1. Pt3RhNb4 (P4/mmm, #123), zirconium atom occupying a niobium lattice site (next to 4 Nb and 8 Pt), substitution level 1/16: r²SCAN average DOS within approximately ±0.4 eV of the Fermi level 0.660 states/eV per atom
2. RuNbZrC (P-6m2, #187), tantalum atom occupying a niobium lattice site, substitution level 1/8: r²SCAN average DOS within approximately ±0.4 eV of the Fermi level 0.593 states/eV per atom
3. sudovikovite (platinum diselenide), bismuth atom occupying a platinum lattice site, substitution level 1/9: HSE06+D3(BJ) average DOS within approximately ±0.4 eV of the Fermi level 0.103 states/eV per atom
4. InMgCa (I4/mmm, #139), cadmium atom occupying a magnesium lattice site, substitution level 1/10: LDA average DOS within approximately ±0.4 eV of the Fermi level 0.612 states/eV per atom
5. Zn5Au2Ir (C2/m, #12), neutral antisite zinc on the gold sublattice, 32-atom host supercell: vdW-DF2 average DOS within approximately ±0.4 eV of the Fermi level 0.290 states/eV per atom
6. La2ScRh4P3 (P-4m2), As substituting for P (8-fold site), 1 in 12: HSE06 average DOS within approximately ±0.4 eV of the Fermi level 0.356 states/eV per atom
7. Mo2Ti2N3 (I4/mmm, #139): r²SCAN average DOS within approximately ±0.4 eV of the Fermi level 0.400 states/eV per atom
8. Bi6Sn3SbAs2 (C2/m, #12): LDA average DOS within approximately ±0.4 eV of the Fermi level 0.546 states/eV per atom
9. Ir3ZrMg2 (P2/m, #10), titanium atom occupying a zirconium lattice site, substitution level 1/8: r²SCAN average DOS within approximately ±0.4 eV of the Fermi level 0.292 states/eV per atom
10. Al3PtRu4Ti2 (Cm, #8): mBEEF average DOS within approximately ±0.4 eV of the Fermi level 0.351 states/eV per atom
11. SnHgCu2SeTe3 (Cm, #8), bromine atom occupying a selenium lattice site, substitution level 1/4: HSE06 average DOS within approximately ±0.4 eV of the Fermi level 0.096 states/eV per atom
12. InBaP (P4/nmm, #129), neutral antisite indium on the barium sublattice, 24-atom host supercell: PBEsol (remark: doubtful: the average over energy may be far from the value at the Fermi level itself, and can even change the other way) average DOS within approximately ±0.4 eV of the Fermi level 0.331 states/eV per atom